Relaxed structures from a DFT study of interstitial N at the C core of the Lomer edge dislocation in SiC (F-43m)

They can include metastable forms and reference structures, such as a clean host or a free molecule. Learned potentials proposed many of the starting structures, and made any amorphous part.

The defect in the dipole's cell (C280NSi280, charge +3), relaxed in r2SCAN:
561
Lattice="15.3561 -15.482 -1.5404 15.3562 15.482 1.5401 0 0 12.3218" pbc="T T T"
Si 15.353 -13.816 0.003
C 16.992 -12.721 0.001
C 13.947 -12.65 0.002
Si 15.759 -9.397 0.001
Si 18.837 -9.435 0
Si 12.747 -9.326 0.001
Si 9.732 -9.216 -0.001
C 14.281 -8.271 0
C 17.318 -8.302 0
C 20.435 -8.341 0
C 8.187 -8.208 -0.001
C 11.272 -8.219 0
Si 6.649 -5.171 0
Si 9.725 -5.171 0
Si 12.732 -5.083 -0.001
Si 15.723 -4.995 -0.001
Si 18.81 -4.947 -0.001
Si 21.962 -4.857 0
Si 25.129 -4.861 0
C 8.187 -4.185 0
C 5.179 -4.066 0.001
C 11.195 -4.066 -0.001
C 14.154 -3.909 -0.001
C 17.198 -3.86 -0.001
C 20.319 -3.778 -0.001
C 26.77 -3.787 0.001
C 23.545 -3.657 0
Si 7.036 -1.05 0
Si 9.338 -1.051 0
Si 4.204 -0.677 0.001
Si 12.169 -0.677 -0.001
Si 1.178 -0.584 0.002
Si 15.199 -0.583 -0.001
Si 18.253 -0.521 -0.001
Si 28.845 -0.524 0.002
Si 21.34 -0.397 -0.001
Si 25.815 -0.416 0.001
C 15.089 -14.902 1.541
Si 14.095 -11.565 1.544
Si 17.142 -11.627 1.542
C 18.771 -10.555 1.541
C 15.677 -10.49 1.542
C 12.687 -10.381 1.541
Si 8.187 -7.194 1.54
Si 11.274 -7.198 1.541
Si 14.29 -7.204 1.541
Si 17.327 -7.192 1.54
Si 20.437 -7.191 1.539
Si 23.544 -7.191 1.539
C 6.641 -6.187 1.541
C 9.734 -6.187 1.54
C 12.776 -6.128 1.54
C 15.783 -6.085 1.54
C 18.862 -6.069 1.54
C 21.988 -6.015 1.538
Si 8.187 -3.183 1.541
Si 5.253 -3.026 1.542
Si 11.121 -3.027 1.54
Si 14.023 -2.827 1.54
Si 17.066 -2.765 1.541
Si 20.211 -2.666 1.545
Si 23.554 -2.488 1.517
C 6.772 -2.054 1.541
C 9.603 -2.054 1.54
C 3.943 -1.757 1.542
C 12.431 -1.756 1.54
C 15.438 -1.667 1.539
C 18.514 -1.608 1.539
C 28.573 -1.611 1.542
C 25.399 -1.471 1.543
C 21.698 -1.448 1.54
Si 6.257 1.445 1.541
Si 10.115 1.445 1.541
Si 3.078 1.605 1.542
Si 13.295 1.605 1.54
Si 16.376 1.666 1.54
Si 19.377 1.754 1.541
Si 27.704 1.756 1.545
C 8.187 2.416 1.541
C 4.797 2.659 1.541
C 11.577 2.659 1.54
C 14.737 2.76 1.54
C 17.782 2.833 1.541
C 20.656 3.048 1.542
C 26.417 3.04 1.541
C 23.537 3.279 1.506
Si 6.626 5.959 1.541
Si 9.748 5.959 1.541
Si 12.892 6.046 1.541
Si 15.97 6.085 1.541
Si 18.98 6.16 1.541
Si 21.996 6.268 1.54
C 8.187 7.126 1.54
C 11.295 7.139 1.541
C 14.412 7.178 1.541
C 17.448 7.213 1.541
C 20.457 7.265 1.54
Si 18.998 10.4 1.542
Si 12.923 10.531 1.541
Si 16.008 10.487 1.542
C 14.533 11.62 1.542
C 17.576 11.573 1.542
Si 26.876 -2.679 1.551
Si 22.194 2.13 1.597
Si 24.874 2.1 1.575
C 22.725 1.053 3.047
Si 15.333 -13.819 3.083
C 13.927 -12.655 3.081
C 16.981 -12.724 3.081
Si 15.758 -9.398 3.082
Si 18.837 -9.435 3.081
Si 12.745 -9.328 3.083
Si 9.729 -9.225 3.079
C 14.279 -8.271 3.081
C 17.317 -8.302 3.081
C 20.435 -8.341 3.08
C 8.187 -8.212 3.078
C 11.268 -8.224 3.078
Si 6.649 -5.172 3.081
Si 9.725 -5.172 3.082
Si 12.732 -5.083 3.081
Si 15.725 -4.994 3.081
Si 18.812 -4.947 3.081
Si 21.966 -4.86 3.075
Si 25.125 -4.863 3.077
C 8.187 -4.185 3.081
C 5.179 -4.067 3.082
C 11.195 -4.067 3.08
C 14.155 -3.909 3.08
C 17.201 -3.86 3.081
C 20.325 -3.783 3.08
C 26.766 -3.792 3.086
C 23.546 -3.66 3.067
Si 7.035 -1.048 3.081
Si 9.339 -1.048 3.081
Si 4.193 -0.676 3.082
Si 12.179 -0.676 3.08
Si 1.148 -0.582 3.082
Si 15.224 -0.581 3.08
Si 18.325 -0.516 3.08
Si 28.761 -0.518 3.082
Si 21.508 -0.367 3.082
Si 25.578 -0.369 3.079
C 5.914 0.382 3.081
C 10.459 0.382 3.08
C 2.817 0.52 3.082
C 13.556 0.521 3.079
C 16.641 0.581 3.079
C 19.735 0.678 3.08
C 27.351 0.676 3.081
C 24.368 1.057 3.068
Si 8.187 3.592 3.081
Si 4.92 3.77 3.082
Si 11.453 3.769 3.081
Si 14.586 3.854 3.081
Si 17.633 3.918 3.082
Si 20.584 4.1 3.09
Si 26.497 4.092 3.087
Si 23.541 4.268 3.077
C 6.601 4.794 3.081
C 9.773 4.794 3.081
C 12.959 4.926 3.081
C 16.053 4.992 3.082
C 19.039 5.104 3.082
C 22.01 5.248 3.072
C 25.073 5.245 3.071
Si 11.295 8.289 3.081
Si 14.404 8.289 3.082
Si 17.44 8.28 3.082
Si 20.455 8.286 3.081
C 12.87 9.41 3.082
C 15.947 9.396 3.083
C 18.953 9.355 3.082
C 9.744 9.464 3.079
Si 14.665 12.715 3.085
Si 17.707 12.654 3.083
C 16.293 13.814 3.082
C 15.081 -14.904 4.622
Si 14.088 -11.568 4.622
Si 17.138 -11.629 4.621
C 18.768 -10.556 4.621
C 15.672 -10.492 4.621
C 12.681 -10.384 4.621
Si 8.187 -7.198 4.621
Si 11.272 -7.202 4.621
Si 14.29 -7.204 4.621
Si 17.327 -7.191 4.621
Si 20.438 -7.191 4.619
Si 23.543 -7.191 4.62
C 6.642 -6.189 4.621
C 9.733 -6.19 4.621
C 12.775 -6.13 4.62
C 15.784 -6.085 4.621
C 18.864 -6.069 4.621
C 21.989 -6.016 4.618
Si 8.187 -3.182 4.621
Si 5.251 -3.024 4.622
Si 11.123 -3.025 4.62
Si 14.03 -2.825 4.62
Si 17.083 -2.76 4.62
Si 20.243 -2.663 4.62
Si 26.845 -2.666 4.622
Si 23.547 -2.527 4.616
C 6.77 -2.054 4.621
C 9.604 -2.054 4.62
C 3.937 -1.757 4.622
C 12.436 -1.756 4.62
C 15.451 -1.667 4.619
C 18.543 -1.607 4.619
C 28.543 -1.609 4.622
C 21.758 -1.47 4.618
C 25.33 -1.473 4.619
Si 6.252 1.444 4.621
Si 10.12 1.444 4.621
Si 3.068 1.603 4.622
Si 13.304 1.604 4.62
Si 16.395 1.664 4.62
Si 19.417 1.756 4.622
Si 27.667 1.754 4.623
Si 22.249 2.076 4.62
Si 24.838 2.073 4.624
C 8.187 2.416 4.621
C 4.792 2.659 4.621
C 11.581 2.658 4.62
C 14.748 2.758 4.62
C 17.802 2.828 4.62
C 20.695 3.037 4.619
C 26.39 3.036 4.62
C 23.543 3.305 4.616
Si 6.625 5.959 4.621
Si 9.748 5.959 4.621
Si 12.893 6.046 4.621
Si 15.972 6.084 4.622
Si 18.983 6.158 4.623
Si 22.001 6.26 4.619
C 8.187 7.127 4.62
C 11.295 7.139 4.621
C 14.413 7.178 4.622
C 17.45 7.212 4.623
C 20.461 7.26 4.619
Si 18.998 10.4 4.623
Si 12.921 10.53 4.625
Si 16.006 10.487 4.624
C 14.53 11.62 4.625
C 17.575 11.572 4.623
Si 15.334 -13.819 6.162
C 13.927 -12.655 6.161
C 16.982 -12.724 6.162
Si 15.758 -9.398 6.16
Si 18.837 -9.435 6.16
Si 12.745 -9.328 6.16
Si 9.729 -9.225 6.164
C 14.279 -8.272 6.16
C 17.317 -8.303 6.16
C 20.436 -8.34 6.16
C 8.187 -8.212 6.164
C 11.268 -8.224 6.163
Si 6.648 -5.171 6.16
Si 9.725 -5.172 6.16
Si 12.733 -5.082 6.16
Si 15.728 -4.992 6.16
Si 18.816 -4.944 6.16
Si 21.966 -4.866 6.161
Si 25.123 -4.868 6.161
C 8.187 -4.185 6.161
C 5.178 -4.066 6.162
C 11.196 -4.066 6.16
C 14.157 -3.908 6.159
C 17.206 -3.858 6.16
C 20.332 -3.781 6.16
C 26.756 -3.784 6.162
C 23.544 -3.675 6.161
Si 7.034 -1.047 6.161
Si 9.339 -1.047 6.16
Si 4.19 -0.676 6.162
Si 12.182 -0.676 6.16
Si 1.142 -0.582 6.162
Si 15.231 -0.581 6.159
Si 18.337 -0.516 6.159
Si 28.749 -0.517 6.162
Si 21.535 -0.37 6.16
Si 25.552 -0.37 6.162
C 5.912 0.382 6.161
C 10.461 0.382 6.16
C 2.812 0.52 6.162
C 13.561 0.52 6.16
C 16.648 0.579 6.16
C 19.747 0.674 6.16
C 27.339 0.672 6.162
C 22.726 1.057 6.161
C 24.361 1.058 6.161
Si 8.187 3.591 6.161
Si 4.918 3.769 6.161
Si 11.455 3.769 6.161
Si 14.591 3.853 6.16
Si 17.642 3.915 6.16
Si 20.601 4.09 6.16
Si 26.486 4.088 6.162
Si 23.543 4.272 6.161
C 6.6 4.794 6.161
C 9.774 4.794 6.161
C 12.961 4.925 6.161
C 16.058 4.99 6.161
C 19.049 5.099 6.161
C 22.013 5.253 6.161
C 25.073 5.252 6.161
Si 11.294 8.289 6.161
Si 14.404 8.289 6.163
Si 17.44 8.28 6.162
Si 20.457 8.283 6.161
C 12.868 9.409 6.164
C 15.946 9.396 6.163
C 18.955 9.353 6.162
C 9.743 9.463 6.159
Si 14.647 12.721 6.163
Si 17.699 12.657 6.162
C 16.279 13.815 6.162
C 15.089 -14.902 7.703
Si 14.095 -11.565 7.7
Si 17.142 -11.627 7.701
C 18.771 -10.555 7.701
C 15.677 -10.49 7.7
C 12.687 -10.382 7.701
Si 8.187 -7.194 7.701
Si 11.274 -7.198 7.701
Si 14.29 -7.203 7.7
Si 17.328 -7.191 7.7
Si 20.438 -7.191 7.701
Si 23.543 -7.191 7.702
C 6.64 -6.187 7.701
C 9.734 -6.187 7.701
C 12.777 -6.128 7.699
C 15.784 -6.085 7.699
C 18.864 -6.069 7.7
C 21.989 -6.016 7.703
Si 8.187 -3.182 7.7
Si 5.25 -3.025 7.701
Si 11.123 -3.025 7.7
Si 14.03 -2.825 7.699
Si 17.083 -2.76 7.699
Si 20.243 -2.663 7.7
Si 26.845 -2.666 7.702
Si 23.547 -2.527 7.706
C 6.77 -2.054 7.701
C 9.604 -2.054 7.7
C 3.937 -1.757 7.702
C 12.436 -1.756 7.7
C 15.451 -1.667 7.699
C 18.543 -1.607 7.7
C 28.543 -1.609 7.703
C 21.758 -1.47 7.703
C 25.33 -1.473 7.705
Si 6.252 1.444 7.701
Si 10.12 1.444 7.7
Si 3.068 1.604 7.702
Si 13.304 1.604 7.7
Si 16.395 1.664 7.699
Si 19.417 1.756 7.698
Si 27.667 1.754 7.701
Si 22.249 2.076 7.701
Si 24.838 2.072 7.699
C 8.187 2.416 7.701
C 4.792 2.659 7.702
C 11.581 2.658 7.701
C 14.748 2.758 7.7
C 17.802 2.828 7.7
C 20.695 3.037 7.702
C 26.39 3.036 7.702
C 23.543 3.305 7.707
Si 6.625 5.96 7.701
Si 9.748 5.959 7.701
Si 12.893 6.046 7.701
Si 15.972 6.084 7.7
Si 18.983 6.157 7.698
Si 22.001 6.259 7.703
C 8.187 7.127 7.701
C 11.295 7.139 7.701
C 14.413 7.177 7.701
C 17.45 7.211 7.701
C 20.461 7.26 7.703
Si 18.996 10.401 7.701
Si 12.915 10.535 7.702
Si 16.002 10.49 7.702
C 14.524 11.623 7.703
C 17.572 11.573 7.702
Si 15.353 -13.816 9.242
C 16.992 -12.722 9.241
C 13.946 -12.65 9.241
Si 15.76 -9.397 9.241
Si 18.838 -9.435 9.241
Si 12.748 -9.326 9.241
Si 9.732 -9.216 9.243
C 14.281 -8.271 9.24
C 17.318 -8.302 9.24
C 20.436 -8.341 9.242
C 8.187 -8.208 9.242
C 11.272 -8.219 9.241
Si 6.648 -5.17 9.241
Si 9.725 -5.171 9.241
Si 12.733 -5.083 9.24
Si 15.725 -4.995 9.239
Si 18.812 -4.947 9.239
Si 21.966 -4.86 9.246
Si 25.124 -4.863 9.246
C 8.187 -4.185 9.241
C 5.178 -4.066 9.242
C 11.196 -4.066 9.24
C 14.156 -3.909 9.239
C 17.201 -3.86 9.238
C 20.325 -3.783 9.24
C 26.766 -3.792 9.237
Si 7.035 -1.048 9.241
Si 9.339 -1.049 9.24
Si 4.193 -0.676 9.242
Si 12.179 -0.676 9.24
Si 1.148 -0.582 9.243
Si 15.224 -0.582 9.239
Si 18.324 -0.516 9.239
Si 28.761 -0.518 9.243
Si 21.508 -0.367 9.238
Si 25.578 -0.369 9.244
C 5.915 0.382 9.242
C 10.459 0.382 9.241
C 2.817 0.521 9.243
C 13.556 0.521 9.24
C 16.641 0.581 9.241
C 19.734 0.678 9.24
C 27.351 0.676 9.243
Si 8.186 3.592 9.241
Si 4.92 3.77 9.241
Si 11.453 3.769 9.241
Si 14.586 3.854 9.24
Si 17.633 3.918 9.238
Si 20.584 4.1 9.231
Si 26.497 4.091 9.237
Si 23.542 4.268 9.245
C 6.601 4.795 9.241
C 9.773 4.794 9.241
C 12.959 4.926 9.241
C 16.053 4.991 9.24
C 19.039 5.104 9.24
C 22.01 5.247 9.249
Si 11.293 8.289 9.242
Si 14.403 8.289 9.24
Si 17.439 8.28 9.24
Si 20.455 8.286 9.24
C 12.868 9.409 9.24
C 15.945 9.396 9.241
C 18.953 9.355 9.242
C 9.742 9.463 9.244
Si 14.647 12.721 9.242
Si 17.699 12.657 9.242
C 16.279 13.815 9.243
C 23.546 -3.66 9.255
C 22.725 1.053 9.274
C 24.368 1.057 9.255
C 25.073 5.244 9.252
Si 22.194 2.129 10.724
Si 24.874 2.099 10.748
C 15.132 -14.901 10.783
Si 14.098 -11.563 10.783
Si 17.145 -11.627 10.782
C 18.772 -10.555 10.782
C 15.679 -10.489 10.782
C 12.689 -10.381 10.782
Si 8.187 -7.192 10.782
Si 11.275 -7.197 10.782
Si 14.29 -7.203 10.781
Si 17.327 -7.192 10.781
Si 20.437 -7.191 10.782
Si 23.544 -7.191 10.783
C 6.64 -6.186 10.782
C 9.734 -6.187 10.781
C 12.777 -6.127 10.78
C 15.784 -6.085 10.78
C 18.863 -6.069 10.781
C 21.988 -6.016 10.784
Si 8.187 -3.183 10.781
Si 5.253 -3.026 10.782
Si 11.121 -3.027 10.78
Si 14.023 -2.827 10.78
Si 17.066 -2.765 10.778
Si 20.21 -2.666 10.775
Si 26.876 -2.679 10.773
Si 23.554 -2.487 10.805
C 6.772 -2.054 10.782
C 9.603 -2.054 10.78
C 3.943 -1.757 10.783
C 12.431 -1.756 10.781
C 15.438 -1.667 10.78
C 18.514 -1.608 10.78
C 28.573 -1.611 10.782
C 25.399 -1.471 10.781
C 21.697 -1.449 10.78
Si 6.257 1.445 10.781
Si 10.115 1.445 10.781
Si 3.078 1.605 10.782
Si 13.294 1.605 10.78
Si 16.375 1.666 10.779
Si 19.377 1.754 10.778
Si 27.704 1.755 10.78
C 8.187 2.416 10.781
C 4.797 2.659 10.782
C 11.576 2.659 10.781
C 14.737 2.76 10.78
C 17.782 2.833 10.78
C 20.656 3.048 10.779
C 26.416 3.039 10.782
C 23.537 3.278 10.817
Si 6.626 5.96 10.782
Si 9.748 5.959 10.782
Si 12.892 6.046 10.781
Si 15.97 6.085 10.781
Si 18.98 6.16 10.779
Si 21.996 6.268 10.781
C 8.187 7.127 10.783
C 11.295 7.14 10.782
C 14.412 7.178 10.781
C 17.447 7.212 10.781
C 20.457 7.264 10.781
Si 18.997 10.401 10.781
Si 12.921 10.53 10.779
Si 16.006 10.487 10.781
C 14.53 11.62 10.781
C 17.575 11.572 10.782
C 23.472 0.344 12.318
C 5.921 0.383 12.322
C 10.453 0.383 12.321
C 2.833 0.522 12.323
C 13.542 0.522 12.321
C 16.602 0.582 12.321
C 19.631 0.669 12.321
C 27.476 0.67 12.323
C 24.687 1.02 12.323
N 22.284 1.137 12.323
Si 8.187 3.592 12.322
Si 4.921 3.77 12.322
Si 11.451 3.769 12.322
Si 14.584 3.855 12.321
Si 17.629 3.919 12.321
Si 20.584 4.107 12.321
Si 26.497 4.097 12.323
Si 23.541 4.292 12.322
C 6.601 4.795 12.322
C 9.772 4.794 12.322
C 12.957 4.926 12.322
C 16.05 4.993 12.322
C 19.036 5.105 12.322
C 22.006 5.257 12.322
C 25.077 5.254 12.322
Si 11.294 8.289 12.323
Si 14.404 8.289 12.322
Si 17.439 8.28 12.322
Si 20.454 8.288 12.321
C 12.869 9.41 12.322
C 15.946 9.396 12.322
C 18.952 9.355 12.323
C 9.744 9.464 12.324
Si 14.665 12.715 12.32
Si 17.707 12.655 12.322
C 16.293 13.814 12.323
